{"formula": "PtNiSi2", "sg": "Pmn21", "case": "(100) surface, 5.2 Å film", "xc": "MACE-MPA-0 (machine-learned potential)", "surface energy per unit area [J m-2]": 1.59}
{"formula": "HFeSe2", "sg": "Pnnm", "case": "(010)-oriented surface, 8.9-Å-thick slab", "xc": "PET-OMat-S (machine-learned potential)", "surface energy per unit area [J m-2]": 0.32}
{"formula": "Hf3TiC4", "sg": "P4/mmm", "case": "(110)-oriented surface, 6.8-Å-thick slab", "xc": "DFT-PBEsol", "surface energy per unit area [J m-2]": 1.92}
{"formula": "In", "sg": "Cmce", "case": "(001)-oriented surface, 7.6-Å-thick slab", "xc": "DFT (LDA)", "remark": "doubtful: it includes the strain energy of another functional's geometry", "surface energy per unit area [J m-2]": 0.41, "experimental value": "In (I4/mmm): mean surface energy = 0.6 J/m²"}
{"formula": "Pt2Mo-type VNi2", "sg": "Immm", "case": "(110) surface, 10.2 Å film", "xc": "optB86b-vdW", "remark": "doubtful: it includes the strain energy of another functional's geometry", "surface energy per unit area [J m-2]": 2.60}
{"formula": "Al2GaAs3", "sg": "P3m1", "case": "(11-20)-oriented surface, 4.0-Å-thick slab", "xc": "SCAN", "remark": "doubtful: it includes the strain energy of another functional's geometry", "surface energy per unit area [J m-2]": 0.66}
{"formula": "wurtzite MgO", "sg": "P6_3mc", "case": "(10-10)-oriented surface, 5.7-Å-thick slab", "xc": "DFT-PBE", "remark": "doubtful: it includes the strain energy of another functional's geometry", "surface energy per unit area [J m-2]": 1.40, "experimental value": "MgO (Fm-3m): mean surface energy = 1.04 J/m² (total surface energy, extrapolated to 0 K, heat of solution)"}
{"formula": "C40 CrSi2", "sg": "P6222", "case": "(0001) surface, 6.3 Å film", "xc": "LAK", "remark": "doubtful: it includes the strain energy of another functional's geometry", "surface energy per unit area [J m-2]": 1.92}
{"formula": "B2Te5", "sg": "I4/m", "case": "(100) surface, 7.6 Å film", "xc": "PET-OMAD-S+D3(BJ) (machine-learned potential)", "surface energy per unit area [J m-2]": 0.57}
{"formula": "CuSn4", "sg": "Ccce", "case": "(110)-oriented surface, 8.5-Å-thick slab", "xc": "PET-OMat-S (machine-learned potential)", "surface energy per unit area [J m-2]": 0.41}
{"formula": "HfTiN2", "sg": "P4/mmm", "case": "(110) surface, 8.8 Å film", "xc": "DFT (LDA)", "remark": "doubtful: it includes the strain energy of another functional's geometry", "surface energy per unit area [J m-2]": 1.88}
{"formula": "CaCuP", "sg": "P6_3/mmc", "case": "(11-20)-oriented surface, 8.0-Å-thick slab", "xc": "optB86b-vdW", "remark": "doubtful: it includes the strain energy of another functional's geometry", "surface energy per unit area [J m-2]": 1.30}